Within RPBE//rev-vdW-DF2, H2* + F* → HF* + H* on Mo(321) (remark: not checked against measurements) is found to have a reaction energy (each species adsorbed separately) of 0.99 eV. A Ga atom (bonded to 5 O; 2.55 Å from the defect) at an O vacancy holding two H (charge +2; as one H on metal and a hydroxyl; the missing O was bonded to 3 Ga; nearest metals Ga at 1.8 Å, Ga at 2.4 Å, Ga at 2.8 Å, Ga at 2.9 Å and Ga at 3.1 Å) in amorphous 1:4:1 indium-gallium-zinc oxide was studied in HSE06 on r²SCAN geometries (remark: such values missed their lab check; a learned potential made the glass), where its quadrupole coupling C_Q of ⁷¹Ga equals -5.6 MHz. Within scalar-relativistic PBE0, the isolated neutral C–Ne diatomic system (lowest-energy state found, with respect to the isolated atoms) (remark: not checked against measurements) is found to have an interaction energy (0.3 Å apart) of 668.7 eV, an interaction energy (0.35 Å apart) of 476.4 eV, an interaction energy (0.4 Å apart) of 341.1 eV, an interaction energy (0.45 Å apart) of 245.4 eV, an interaction energy (0.5 Å apart) of 177.8 eV and an interaction energy (0.6 Å apart) of 95.98 eV. Within HSE06 ΔSCF on r²SCAN+rVV10 geometries, a Ga atom (in C2H6GaO; bonded to O and C, and to 2 O of the surface) of the adsorbed product of the step O-GaEt2* + H2O → O-GaEt(OH)* + C2H6 (earlier: GaEt3 binds at O-H and loses Et as C2H6) on hydroxylated (0001) surface of wurtzite ZnO with 5.6 bridging OH groups per nm² (0.92 nm⁻² coverage) (remark: not checked against measurements; the slab has an unscreened polarization field; the product may have lower forms) is found to have a core-level Ga 2p3/2 binding-energy shift (relative to Ga bonded to 3 C in gaseous GaEt3) of -2.54 eV. Within RPBE//rev-vdW-DF2, HN(CH3)2 on Al/Sc-terminated Al3Sc(111) (remark: the same calculation in rev-vdW-DF2 missed its lab check on binding energies) is found to have a harmonic free energy of adsorption at 10 Pa (200 °C) of 0.78 eV, a harmonic free energy of adsorption at 10 Pa (300 °C) of 1.02 eV and a harmonic free energy of adsorption at 10 Pa (400 °C) of 1.26 eV. Within harmonic transition-state theory on RPBE//rev-vdW-DF2, H abstraction from HCOOH* by Me-amd* yielding HCOO* and HMe-amd* on the (111) surface of rhodium (HMe-amd: N,N'-dimethylacetamidine, Me-amd: N,N'-dimethylacetamidinate) is found to have a log10 of the forward rate constant in s⁻¹ (200 °C, per site at unit coverages) of 6.9, a log10 of the forward rate constant in s⁻¹ (300 °C, per site at unit coverages) of 7.8, a log10 of the forward rate constant in s⁻¹ (400 °C, per site at unit coverages) of 8.4 and a log10 of the backward rate constant in s⁻¹ (300 °C, per site at unit coverages) of 10.0. Within PBEsol ΔSCF on r²SCAN+rVV10 geometries, a surface Ge atom (bonded to 3 Si, and to Si of the adsorbate; 0.5 Å below the adsorbate-free surface's top heavy atom) beside reacted SiHCl3 (split into Cl2HSi (on Ge) and Cl (on Si)) on clean Si0.5Ge0.5(100)-p(2×2) with buckled dimers (0.82 nm⁻² coverage) (remark: its lab check passed, but had no case like this; one random arrangement of the alloy; a 3p hole stands in for the 3d one; other products may be lower) is found to have a core-level Ge 3d5/2 binding energy (from the vacuum level of the adsorbate-free surface, calibrated to one measured line) of 34.10 eV and a core-level Ge 3d5/2 binding-energy shift (relative to the substrate's own line) of 0.18 eV. Within optB88-vdW on rev-vdW-DF2 geometries, an ordered monolayer of the phosphonic acid C6H7O3P (R-PO(OH)2 → RPO3H* + H*, R = phenyl, H* on a surface anion) on pristine (-111) facet of monoclinic-phase HfO2 (molecular coverage 4.58 nm⁻², 2 per periodic cell) (remark: this kind of calculation missed its lab check; such changes were mostly too negative; a proton has passed between the heads, so the equation gives their average form) is found to have a change in work function on coating (the step in the vacuum level, with no band bending) of -1.58 eV. Nb(OEt)5 adsorbed on bare Cu(111) (coverage 0.67 per nm², intact) was studied in r²SCAN+rVV10 (remark: this method missed its lab check; counts from the monomer, though the vapour can be largely dimers), where its adsorption energy (negative if bound) equals -1.80 eV. An O atom (of a hydroxyl; neighbours Ga at 1.89 Å (which has 4 O), Zn at 1.99 Å (4 O), Zn at 2.12 Å (5 O); H at 0.981 Å; 0.98 Å from the defect) at interstitial H (charge -1; as a hydroxyl; nearest metals Ga at 2.3 Å, Zn at 2.4 Å, Zn at 2.5 Å, Zn at 2.6 Å and Zn at 2.6 Å) in amorphous In-Ga-Zn oxide (In:Ga:Zn = 1:3:6) was studied in r2SCAN (remark: such values missed their lab check; a learned potential made the glass; metals trap two of the electrons, and in HSE06 such forms are almost never as stable as charge +1; includes a lasting rearrangement of the glass; the sign means little, as η is near 1), where its quadrupole coupling C_Q of ¹⁷O equals 5.11 MHz and its field-gradient asymmetry η equals 0.93. Within r²SCAN+rVV10, Pca2₁ Hf0.5Zr0.5O2 with 12.5% Ga on cation sites, compensated by vacancies on 3.12% of O sites (one Hf14Zr14Ga4O62 quasi-random supercell as a single-domain (111) film, equibiaxial strain of 0%, Voigt axes set with 1 on the long axis and 3 on the polarization vector counted from the fluorite structure) (remark: not checked against measurements) is found to have a piezoelectric constant d33,f of a clamped film (along its normal) of -2.97 pm/V. Within scalar-relativistic r²SCAN, the isolated neutral Zr–In diatomic system (lowest electronic state found, unrestricted calculation) is found to have an expectation value of S² (1.3 Å apart) of 8.76, an expectation value of S² (1.4 Å apart) of 8.76, an expectation value of S² (1.5 Å apart) of 3.77, an expectation value of S² (1.6 Å apart) of 3.77, an expectation value of S² (1.8 Å apart) of 0.79 and an expectation value of S² (2 Å apart) of 3.80. Within RPBE//r²SCAN+rVV10, the reaction Al* + 3 F* + 3 HCl(g) → Al vacancy + AlCl3(g) + 3 HF(g) at a top Al atom (originally bonded to 5 F) on α-AlF3(01-12), five-coordinated site (surface area of 1.92 nm² per cell) (remark: r2SCAN+rVV10 missed its lab check on which materials etch) is found to have an overall reaction energy per atom removed of 3.85 eV. Within r2SCAN, the F-43m GaAs host with germanium incorporated at 1.56% of the gallium lattice positions (3.4×10²⁰ cm⁻³) (regularly spaced neutral dopants, constrained to the pristine r2SCAN cell, no SO coupling) (remark: not checked against measurements) is found to have a shift on doping of the lowest level into which the conduction band edge splits of -0.137 eV, a spectral weight of the lowest level into which the conduction band edge splits of 72 %, a shift on doping of the second-lowest level into which the conduction band edge splits of 0.173 eV and a spectral weight of the second-lowest level into which the conduction band edge splits of 26 %. Within HSE06, wurtzite Al0.67Sc0.33N containing 2.08 at.% lanthanum relative to total cations (zero stress, single Al31Sc16LaN48 SQS, monodomain state) (remark: not checked against measurements) is found to have a piezoelectric constant e33 of 2.56 C/m², a piezoelectric constant e31 of -0.68 C/m², a piezoelectric constant e15 of -0.29 C/m² and a piezoelectric constant e31,f of a clamped film of -2.30 C/m². layered hexagonal (held flat) AlN with Ca on 8.33% of the cation sites and Si on 8.33% of the cation sites (clamped to the wurtzite phase's (0001) plane at -2% biaxial strain, one quasi-random Al40Ca4Si4N48 cell) was studied in HSE06 on r²SCAN+rVV10 geometries (remark: not checked against measurements), where its energy relative to the wurtzite film equals 626.4 meV per formula unit.